First-principles data

According to r²SCAN+U, triclinic FeP$_{3}$O$_{9}$ (P$\bar{1}$, No. 2) has a main component V$_{zz}$ of the EFG tensor at Fe of -5.80 ×10²¹ V/m² and a η$_{Q}$(Fe) of 0.71.
At the r2SCAN meta-GGA level, LaZr4Zn5 (P4/mmm) shows a main component V$_{zz}$ of the EFG tensor at La of -18.9 ×10²¹ V/m², a η$_{Q}$(La) of 0.00, a size of the La NMR quadrupolar coupling C$_{Q}$ of 94.3 MHz and a highest NQR transition frequency for La of 20.2 MHz.
According to r²SCAN+rVV10, trigonal CeTlNaCl$_{6}$ (P$\bar{3}$1c, No. 163) has a main component V$_{zz}$ of the EFG tensor at Ce of 0.44 ×10²¹ V/m², a η$_{Q}$(Ce) of 0.00, a main component V$_{zz}$ of the EFG tensor at Cl of 4.02 ×10²¹ V/m², a η$_{Q}$(Cl) of 0.58, a size of the Cl NMR quadrupolar coupling C$_{Q}$ of 7.94 MHz and a highest NQR transition frequency for Cl of 4.19 MHz.
At the r²SCAN+rVV10 level, orthorhombic BeRaCl$_{4}$ (Pnna, No. 52) shows a main component V$_{zz}$ of the EFG tensor at Ra of 9.36 ×10²¹ V/m², a η$_{Q}$(Ra) of 0.16, a main component V$_{zz}$ of the EFG tensor at Be of -0.027 ×10²¹ V/m², a η$_{Q}$(Be) of 0.01, a size of the Be NMR quadrupolar coupling C$_{Q}$ of 0.034 MHz and a highest NQR transition frequency for Be of 0.017 MHz.